Computed values

ωB97M-V//ωB97X-D3(BJ) predicts that the gas-phase DEA channel Ir(OAc)2 + e⁻ → Ir(OAc)⁻ (rearranged) + OAc (remark: not checked against measurements; a ground state's spin is unsure) has a thermodynamic threshold (T = 0 K) of 3.37 eV.

HSE06 gives wz-GaN:Ca,Si with 8.33% Ca and 8.33% Si as percentages of all cation sites (fully relaxed Ga40Ca4Si4N48 supercell, one special quasi-random structure) (remark: not checked against measurements) a longitudinal acoustic velocity along c (open circuit) of 7.92 km s⁻¹.

CCSD(T)//PBE0-D3(BJ) predicts that the gas-phase reaction BiH2(vinyl) → BiH + C2H4 (remark: not checked against measurements; the products need a change of spin) has a ΔH^‡(298 K), single step of 115.5 kJ/mol.

ωB97M-V/SMD//B3LYP-D4 predicts that the second transition state in the aqueous oxidation of the Si-Si bond of Si(SiH3)F2-SiH3 (a cluster model of silicon) by peracetic acid with HF (3 further explicit waters, etchant at 1 mol/L, its parts already together, multistep oxidation; at this point: Si-O forms, Si-Si breaks, O-O breaks and H transfer) has a Wiberg bond index of the Si–Si bond to the leaving group of 0.76, an IAO charge on the central Si atom of 1.23 e and a charge of the departing Si atom in the intrinsic atomic orbital basis of 0.36 e.

harmonic transition-state theory on RPBE//rev-vdW-DF2 predicts that Ti(CH3)2* → Ti(CH2)(CH3)* + H* on the Al-terminated Al3Ti(110) surface (remark: the barrier may be too low, as DFT didn't follow the whole path) has a base-10 logarithm of the forward reaction rate constant in s⁻¹ at 200 °C of 5.3, a base-10 logarithm of the forward reaction rate constant in s⁻¹ at 300 °C of 6.6, a base-10 logarithm of the forward reaction rate constant in s⁻¹ at 400 °C of 7.6 and a common logarithm of the rate constant of the back reaction in s⁻¹ per site, at 300 °C and unit coverages of 9.9.

ωB97M-V//r2SCAN+rVV10 with a CCSD(T) cluster correction gives the reaction H* + H* → H2(g) (recombinative desorption) with one atom from each of two neighbouring top atoms that aren't dimerised (SiH-H and GeH-H) on H-covered Si(001)-2×1 (2.36 nm² cell) (remark: not checked against measurements) an energy of reaction to the separated products of 0.12 eV, a pre-desorption reaction energy (to adsorbed products) of 0.06 eV and an energy cost of desorbing the gaseous product from the surface of 0.05 eV.

PBE0-D3(BJ) predicts that the gas-phase reaction Mo2O2Cl8 → 2 MoOCl4 (remark: not checked against measurements) has a ΔH_diss(298 K) of 37.3 kJ/mol and a ΔS_rxn (298 K, 1 bar) of 175 J/(mol K).

RPBE on rescaled r2SCAN geometries gives a N_i center in titanium monosilicide (space group No. 62) (ground-state configuration, N adjacent to 4 Ti and 2 Si, N2 gas as the N reservoir) (remark: not checked against measurements) a solution energy without ZPE correction of 0.90 eV and an energy of solution corrected for zero-point vibrations using r2SCAN frequencies of 0.91 eV.